Computed values

1. bare a-Al₂O₃, surface Al atom (bonded to 5 O; 2.5 Å below the adsorbate-free surface's top heavy atom) beside reacted InMe3 (split into C2H6In (on O) and CH3 (on Al)), surface coverage 0.90 nm⁻²: r²SCAN ΔSCF on r²SCAN+rVV10 geometries (remark: its lab check passed, but had no case like this; one small patch, and a learned potential made the glass; other products may be lower) Al 2p3/2 core-level shift with respect to the substrate line 0.53 eV, Al 2p3/2 core-level shift excluding final-state screening, relative to the same line of the substrate 0.41 eV, final-state contribution to the Al 2p3/2 core-level shift relative to the substrate peak 0.12 eV